rhombohedral Ca3SiO5 in R3m, neutral missing Ca atom (v_Ca) (site 1 of 3), calculated in a cell of 27 atoms / PBE+rVV10L / calculated widest gap near the Fermi level 3.410 eV / calculated gap between filled and empty levels 0.000 eV
rhombohedral N8 Si3 Zr3 in R3, neutral missing N atom (v_N) (next to 1 Si), calculated in a cell of 28 atoms / HSE06@PBE / calculated widest gap near the Fermi level 1.703 eV / calculated gap between filled and empty levels 1.075 eV / net spin moment of the cell 1 μB / largest spin moment on one atom 0.202 μB
CSi2 in P-3m1, (10-10) surface, 5.5 Å film / Tersoff (force field) / surface energy 1.7 J/m2
hexagonal TaP (tantalum phosphide) in P-6m2, (11-20) slab, 6.6 Å slab / PBEsol / work function 4.3 eV